Q: What does r²SCAN give for a Ga atom (bonded to 5 O; 3.93 Å from the defect) at interstitial H (charge -1; as H on metal; nearest metals Ga at 1.7 Å, Ga at 1.9 Å, Ga at 2.8 Å, Ga at 3.2 Å and Ga at 3.3 Å) in Ga2O3 in the amorphous state (remark: not checked against measurements; a learned potential made the glass; usually not the lowest form at this charge; without the cell's charged background, about 0.2 eV higher per unit of positive charge; with the core hole its sign may differ)?
A: The initial-state Ga 1s binding-energy shift (relative to its element's mean in the defect-free film) is -0.28 eV and the initial-state Ga 1s binding-energy shift (relative to the same atom without the defect) is -0.40 eV.

Task: estimate the r²SCAN result for a Ga atom (bonded to 4 O; 2.96 Å from the defect) at interstitial H (charge -1; as a hydroxyl; nearest metals In at 2.6 Å, Ga at 2.8 Å, In at 2.9 Å, Ga at 3.0 Å and In at 3.1 Å) in non-crystalline In–Ga–Zn oxide with [In]:[Ga]:[Zn] = 2:3:1 (remark: not checked against measurements; a learned potential made the glass; metals trap two of the electrons, and in HSE06 such forms are almost never as stable as charge +1; includes a lasting rearrangement of the glass; without the cell's charged background, about 0.2 eV higher per unit of positive charge; with the core hole its sign may differ).
Answer: initial-state Ga 1s binding-energy shift (relative to its element's mean in the defect-free film) 0.28 eV and initial-state Ga 1s binding-energy shift (relative to the same atom without the defect) 0.29 eV

Q: What does r²SCAN give for a Ga atom (bonded to 5 O; to 4 O without the defect; 3.58 Å from the defect) at an O vacancy (charge +2; the missing O was bonded to 3 Ga; nearest metals Ga at 2.0 Å, Ga at 2.1 Å, Ga at 2.7 Å, Ga at 2.9 Å and Ga at 3.3 Å) in Ga-Zn-O in the amorphous phase (Ga:Zn at. ratio 5:1) (remark: not checked against measurements; a learned potential made the glass; includes a lasting rearrangement of the glass; without the cell's charged background, about 0.2 eV higher per unit of positive charge; with the core hole its sign may differ)?
A: The initial-state Ga 1s binding-energy shift (relative to its element's mean in the defect-free film) is -0.12 eV and the initial-state Ga 1s binding-energy shift (relative to the same atom without the defect) is -0.30 eV.

Task: estimate the r²SCAN result for a Ga atom (bonded to 4 O; 3.51 Å from the defect) at interstitial H (charge -1; as H on metal; nearest metals Zn at 1.6 Å, Zn at 1.8 Å, Ga at 3.1 Å, Ga at 3.1 Å and Zn at 3.3 Å) in amorphous Ga-Zn oxide (Ga:Zn = 1:1) (remark: not checked against measurements; a learned potential made the glass; usually not the lowest form at this charge; without the cell's charged background, about 0.2 eV higher per unit of positive charge; with the core hole its sign may differ).
Answer: initial-state Ga 1s binding-energy shift (relative to its element's mean in the defect-free film) -0.20 eV and initial-state Ga 1s binding-energy shift (relative to the same atom without the defect) 0.08 eV

Q: What does r²SCAN give for a Ga atom (bonded to 4 O; 3.38 Å from the defect) at interstitial H (charge +1; as a hydroxyl; nearest metals In at 2.5 Å, In at 2.6 Å, In at 2.7 Å, Ga at 2.8 Å and Ga at 2.8 Å) in In-Ga-O in the amorphous phase (In:Ga at. ratio 1:1) (remark: not checked against measurements; a learned potential made the glass; includes a lasting rearrangement of the glass; without the cell's charged background, about 0.2 eV higher per unit of positive charge; with the core hole its sign may differ)?
A: The initial-state Ga 1s binding-energy shift (relative to its element's mean in the defect-free film) is 0.12 eV and the initial-state Ga 1s binding-energy shift (relative to the same atom without the defect) is -0.06 eV.

Q: What does r²SCAN give for a Ga atom (bonded to 5 O; 2.59 Å from the defect) at interstitial H (charge -1; as a hydroxyl; nearest metals Ga at 2.5 Å, Ga at 2.5 Å, Ga at 2.6 Å, Ga at 2.6 Å and Ga at 3.0 Å) in In-Ga-O in the amorphous phase (In:Ga at. ratio 1:5) (remark: not checked against measurements; a learned potential made the glass; metals trap two of the electrons, and in HSE06 such forms are almost never as stable as charge +1; without the cell's charged background, about 0.2 eV higher per unit of positive charge; with the core hole its sign may differ)?
A: The initial-state Ga 1s binding-energy shift (relative to its element's mean in the defect-free film) is -0.16 eV and the initial-state Ga 1s binding-energy shift (relative to the same atom without the defect) is 0.21 eV.

Q: What does r²SCAN give for a Ga atom (bonded to 4 O; 3.25 Å from the defect) at interstitial H (charge +1; as a hydroxyl; nearest metals Ga at 2.4 Å, Zn at 2.5 Å, Ga at 3.1 Å, Ga at 3.2 Å and Ga at 3.3 Å) in non-crystalline In–Ga–Zn oxide with [In]:[Ga]:[Zn] = 1:4:1 (remark: not checked against measurements; a learned potential made the glass; includes a lasting rearrangement of the glass; without the cell's charged background, about 0.2 eV higher per unit of positive charge; with the core hole its sign may differ)?
A: The initial-state Ga 1s binding-energy shift (relative to its element's mean in the defect-free film) is 0.20 eV and the initial-state Ga 1s binding-energy shift (relative to the same atom without the defect) is 0.15 eV.

Task: estimate the r²SCAN result for a Ga atom (bonded to 4 O; 2.04 Å from the defect) at an O vacancy (charge +2; the missing O was bonded to 1 In, 1 Ga and 2 Zn; nearest metals Zn at 1.9 Å, Ga at 2.0 Å, Zn at 2.4 Å, In at 2.5 Å and Ga at 3.2 Å) in InGaZnO4 in the amorphous state (remark: not checked against measurements; a learned potential made the glass; without the cell's charged background, about 0.2 eV higher per unit of positive charge; with the core hole its sign may differ).
Answer: initial-state Ga 1s binding-energy shift (relative to its element's mean in the defect-free film) 0.23 eV and initial-state Ga 1s binding-energy shift (relative to the same atom without the defect) 0.10 eV

Q: What does r²SCAN give for a Ga atom (bonded to 4 O; 2.81 Å from the defect) at an O vacancy holding one H (charge -1; as H on metal; the missing O was bonded to 1 Ga and 3 Zn; nearest metals Zn at 1.5 Å, Ga at 1.7 Å, Zn at 2.0 Å, Zn at 2.3 Å and Ga at 3.5 Å) in non-crystalline In–Ga–Zn oxide with [In]:[Ga]:[Zn] = 1:3:6 (remark: not checked against measurements; a learned potential made the glass; metals trap two of the electrons, and in HSE06 such forms are almost never as stable as charge +1; without the cell's charged background, about 0.2 eV higher per unit of positive charge; with the core hole its sign may differ)?
A: The initial-state Ga 1s binding-energy shift (relative to its element's mean in the defect-free film) is -0.07 eV and the initial-state Ga 1s binding-energy shift (relative to the same atom without the defect) is -0.03 eV.

Task: estimate the r²SCAN result for a Ga atom (bonded to 5 O; 2.59 Å from the defect) at interstitial H (charge -1; as a hydroxyl; nearest metals Ga at 2.4 Å, Ga at 2.6 Å, Ga at 2.9 Å, Zn at 3.0 Å and Ga at 3.1 Å) in amorphous Ga-Zn oxide (Ga:Zn = 2:1) (remark: not checked against measurements; a learned potential made the glass; metals trap two of the electrons; without the cell's charged background, about 0.2 eV higher per unit of positive charge; with the core hole its sign may differ).
Answer: initial-state Ga 1s binding-energy shift (relative to its element's mean in the defect-free film) 0.26 eV and initial-state Ga 1s binding-energy shift (relative to the same atom without the defect) 0.42 eV

Task: estimate the r²SCAN result for a Ga atom (bonded to 4 O; 3.13 Å from the defect) at interstitial H (charge -1; as H on metal; nearest metals Zn at 1.6 Å, Zn at 1.7 Å, Ga at 3.0 Å, Ga at 3.1 Å and Zn at 3.6 Å) in amorphous In-Ga-Zn oxide (In:Ga:Zn = 1:1:4) (remark: not checked against measurements; a learned potential made the glass; usually not the lowest form at this charge; without the cell's charged background, about 0.2 eV higher per unit of positive charge; with the core hole its sign may differ).
Answer: initial-state Ga 1s binding-energy shift (relative to its element's mean in the defect-free film) 0.19 eV and initial-state Ga 1s binding-energy shift (relative to the same atom without the defect) 0.14 eV

Q: What does r²SCAN give for a Ga atom (bonded to 4 O; 3.66 Å from the defect) at an O vacancy with two H 3.6 and 3.9 Å away (charge +2; as one H on metal and a hydroxyl; the missing O was bonded to 1 In and 3 Zn; the metals nearest to the vacant site are Zn at 1.7 Å, Zn at 2.2 Å, Zn at 2.2 Å, In at 2.5 Å and Zn at 3.0 Å) in amorphous In-Ga-Zn oxide (In:Ga:Zn = 2:1:3) (remark: not checked against measurements; a learned potential made the glass; without the cell's charged background, about 0.2 eV higher per unit of positive charge; with the core hole its sign may differ)?
A: The initial-state Ga 1s binding-energy shift (relative to its element's mean in the defect-free film) is 0.24 eV and the initial-state Ga 1s binding-energy shift (relative to the same atom without the defect) is 0.04 eV.